Simulation summary

Compound & Symmetry & Case & Method & Remark & Result \\
\hline
4H-SiC & P63mc & interstitial O, net spin 1 μB at charge -1 and 0 μB at charge -2, in a metastable form at charge -1 & DD-r²SCAN & one charge is never the lowest (negative U); such values missed their lab check & 0 K emission peak width (FWHM) for capture of a CBM electron by the -1 charge state 0.66 eV \\
monoclinic HfO2 & - & Cu interstitial (Cu_i), M_tot = 1 μ_B at q = +2, M_tot = 0 μ_B at q = +1 & hybrid DFT (HSE06) & one vibration describes it poorly; the host also self-traps holes; such values missed their lab check & photoluminescence linewidth at 0 K for recombination of a valence-band hole with the defect in charge state +1 0.38 eV \\
quartz (SiO2) & P3_221 & Pt interstitial (Pt_i), M_tot = 0 μ_B at q = +2, M_tot = 1 μ_B at q = +1 & DFT (r2SCAN) & a lower electronic state was found; such values missed their lab check & 0 K emission peak width (FWHM) for capture of a CBM electron by the +2 charge state 0.63 eV \\
InGaZnO4 & P2/m & native Ga interstitial (Ga_i), ordered cations, spin moment of 1 μB in the +2 charge state and 0 μB in the +1 charge state, with the +1 state in a metastable geometry & DD-r²SCAN & one charge is never the lowest (negative U); the same atoms are lower as another defect; such values missed their lab check & photoluminescence linewidth at 0 K for recombination of a valence-band hole with the defect in charge state +1 0.55 eV \\
alpha-Al2O3 & - & Ru atom occupying an Al lattice site (Ru_Al), M_tot = 2 μ_B at q = +1, M_tot = 1 μ_B at q = 0 & hybrid DFT (HSE06) & such values missed their lab check & 0 K emission peak width (FWHM) for capture of a CBM electron by the +1 charge state 0.72 eV; photoluminescence linewidth at 0 K for recombination of a valence-band hole with the defect in charge state 0 0.69 eV \\
diamond (C) & - & substitutional Hg (Hg_C), M_tot = 3 μ_B at q = +1, M_tot = 2 μ_B at q = 0 & HISS & the spin is unsure; such values missed their lab check & 0 K emission peak width (FWHM) for capture of a CBM electron by the +1 charge state 0.18 eV; photoluminescence linewidth at 0 K for recombination of a valence-band hole with the defect in charge state 0 0.18 eV \\
cubic InP & F-43m & H interstitial (H_i), total magnetization (μB): 1 for q = 0, 0 for q = -1, metastable minimum for q = 0 & DD-r²SCAN & one charge is never the lowest (negative U); such values missed their lab check & 0 K emission peak width (FWHM) for capture of a CBM electron by the 0 charge state 0.17 eV \\
diamond cubic Si & - & Mn interstitial (Mn_i), M_tot = 5 μ_B at q = +2, M_tot = 4 μ_B at q = +1 & DD-r²SCAN & such values missed their lab check & 0 K emission peak width (FWHM) for capture of a CBM electron by the +2 charge state 0.10 eV; photoluminescence linewidth at 0 K for recombination of a valence-band hole with the defect in charge state +1 0.11 eV \\
β-Si3N4 & - & Y atom occupying a Si lattice site (Y_Si), M_tot = 1 μ_B at q = 0, M_tot = 0 μ_B at q = -1 & DD-r²SCAN & such values missed their lab check & 0 K emission peak width (FWHM) for capture of a CBM electron by the 0 charge state 0.66 eV \\
baddeleyite (ZrO2) & - & Os atom occupying a Zr lattice site (Os_Zr), total magnetization (μB): 0 for q = -2, 1 for q = -3, metastable minimum for q = -2 & HISS & a lower electronic state was found; one charge is never the lowest (negative U); one vibration describes it poorly; the host also self-traps holes; such values missed their lab check & photoluminescence linewidth at 0 K for recombination of a valence-band hole with the defect in charge state -3 0.39 eV \\
ordered Hf0.5Zr0.5O2 & Pc & Pt atom occupying a Hf lattice site (Pt_Hf), M_tot = 0 μ_B at q = 0, M_tot = 1 μ_B at q = -1 & DFT (r2SCAN) & the host also self-traps holes; such values missed their lab check & photoluminescence linewidth at 0 K for recombination of a valence-band hole with the defect in charge state -1 0.46 eV \\
alpha-Ge & - & H interstitial (H_i), total magnetization (μB): 1 for q = 0, 0 for q = -1, metastable minimum for q = 0 & HISS & one charge is never the lowest (negative U); such values missed their lab check & 0 K emission peak width (FWHM) for capture of a CBM electron by the 0 charge state 0.15 eV \\